Calculations on the Al_Si–O_N center in β-silicon nitride (3-fold Si-coordinated N site, mean distance 1.73 Å, total magnetic moment 1 μB for q = -1 and 0 μB for q = -2) with DFT-r2SCAN (remark: one charge is never the lowest (negative U); the pair isn't bound at some charges; such values missed their lab check) yield a Franck–Condon energy EFC in final charge state -1, from the ground-state geometry of initial charge state -2 of 1.23 eV, a Huang–Rhys S of the final charge state -1 after a vertical transition at the geometry of charge state -2 of 25, a 1D effective phonon energy ħΩ, charge -1, -1/-2 CCD of 44 meV, a Franck–Condon energy EFC in final charge state -2, from the ground-state geometry of initial charge state -1 of 1.28 eV, a Huang–Rhys S of the final charge state -2 after a vertical transition at the geometry of charge state -1 of 25 and a 1D effective phonon energy ħΩ, charge -2, -1/-2 CCD of 47 meV.

With DFT-HSE06, we obtain for the P_Si–P_Si center in α-quartz silica in P3_221, #154 (spin magnetic moments of 0 and 1 μB in charge states +2 and +1, respectively) (remark: one charge is never the lowest (negative U); the pair isn't bound at some charges; such values missed their lab check) a Franck–Condon energy EFC in final charge state +2, from the ground-state geometry of initial charge state +1 of 3.80 eV.

With HISS, we obtain for the Si_C–F_i center in 4H-silicon carbide (cubic-like C lattice site (k), N↑ − N↓ = 1 at charge +2 and 0 at charge +1 (moments in μB), local-minimum but not lowest-energy structure at charge +2) (remark: one charge is never the lowest (negative U); such values missed their lab check) a Franck–Condon energy EFC in final charge state +2, from the ground-state geometry of initial charge state +1 of 0.51 eV and a Franck–Condon energy EFC in final charge state +1, from the ground-state geometry of initial charge state +2 of 0.60 eV.

With DFT-HSE06, we obtain for Sn on Hf's site next to interstitial H in monoclinic HfO2 in P21/c (net spin 1 μB at charge 0 and 0 μB at charge -1, in a metastable form at charge 0) (remark: one charge is never the lowest (negative U); it has rearranged away from the named sites; such values missed their lab check) a Franck–Condon energy EFC in final charge state 0, from the ground-state geometry of initial charge state -1 of 1.60 eV and a Franck–Condon energy EFC in final charge state -1, from the ground-state geometry of initial charge state 0 of 1.91 eV.

Calculations on In on Ga's site next to a vacancy of Ga in wurtzite GaN in P63mc (net spin 2 μB at charge -1 and 1 μB at charge -2, in a metastable form at charge -2) with DD-r2SCAN (remark: such values missed their lab check) yield a Franck–Condon energy EFC in final charge state -1, from the ground-state geometry of initial charge state -2 of 0.58 eV, a Huang–Rhys S of the final charge state -1 after a vertical transition at the geometry of charge state -2 of 13, a 1D effective phonon energy ħΩ, charge -1, -1/-2 CCD of 37 meV, a Franck–Condon energy EFC in final charge state -2, from the ground-state geometry of initial charge state -1 of 0.64 eV, a Huang–Rhys S of the final charge state -2 after a vertical transition at the geometry of charge state -1 of 14 and a 1D effective phonon energy ħΩ, charge -2, -1/-2 CCD of 40 meV.

Calculations on the Zn_Si–C_i center in silicon (spin magnetic moments of 0 and 1 μB in charge states 0 and -1, respectively, metastable in charge state 0) with DFT-HSE06 (remark: the same atoms are lower as another defect; such values missed their lab check) yield a Franck–Condon energy EFC in final charge state 0, from the ground-state geometry of initial charge state -1 of 0.07 eV, a Huang–Rhys S of the final charge state 0 after a vertical transition at the geometry of charge state -1 of 2.7, a 1D effective phonon energy ħΩ, charge 0, 0/-1 CCD of 26 meV, a Franck–Condon energy EFC in final charge state -1, from the ground-state geometry of initial charge state 0 of 0.07 eV, a Huang–Rhys S of the final charge state -1 after a vertical transition at the geometry of charge state 0 of 2.8 and a 1D effective phonon energy ħΩ, charge -1, 0/-1 CCD of 25 meV.

Calculations on the Se_O defect in β-gallium oxide in C2/m, #12 (3-fold Ga-coordinated O site, mean distance 1.91 Å, total magnetic moment 0 μB for q = +2 and 1 μB for q = +1) with DFT-HSE06 (remark: a lower electronic state was found; one charge is never the lowest (negative U); from an extrapolated curve; such values missed their lab check) yield a Franck–Condon energy EFC in final charge state +1, from the ground-state geometry of initial charge state +2 of 2.24 eV.

With DD-r2SCAN, we obtain for the V_Hf defect in ordered Hf0.5Zr0.5O2 in Pc, #7 (spin magnetic moments of 0 and 1 μB in charge states 0 and -1, respectively) (remark: the same atoms are lower as another defect; a lower electronic state was found; such values missed their lab check) a Franck–Condon energy EFC in final charge state 0, from the ground-state geometry of initial charge state -1 of 2.49 eV and a Franck–Condon energy EFC in final charge state -1, from the ground-state geometry of initial charge state 0 of 4.21 eV.

With HISS, we obtain for the P_N defect in aluminum nitride (spin magnetic moments of 0 and 1 μB in charge states +2 and +1, respectively, metastable in charge state +2) (remark: a lower electronic state was found; such values missed their lab check) a Franck–Condon energy EFC in final charge state +2, from the ground-state geometry of initial charge state +1 of 1.37 eV and a Franck–Condon energy EFC in final charge state +1, from the ground-state geometry of initial charge state +2 of 3.45 eV.

Calculations on Mn on Y's site in cubic Y2O3 in Ia-3 (on the Y site with 6 O neighbours at a mean 2.28 Å, net spin 4 μB at charge 0 and 5 μB at charge -1) with DFT-r2SCAN (remark: such values missed their lab check) yield a Franck–Condon energy EFC in final charge state 0, from the ground-state geometry of initial charge state -1 of 1.48 eV, a Huang–Rhys S of the final charge state 0 after a vertical transition at the geometry of charge state -1 of 33, a 1D effective phonon energy ħΩ, charge 0, 0/-1 CCD of 41 meV, a Franck–Condon energy EFC in final charge state -1, from the ground-state geometry of initial charge state 0 of 1.58 eV, a Huang–Rhys S of the final charge state -1 after a vertical transition at the geometry of charge state 0 of 44 and a 1D effective phonon energy ħΩ, charge -1, 0/-1 CCD of 32 meV.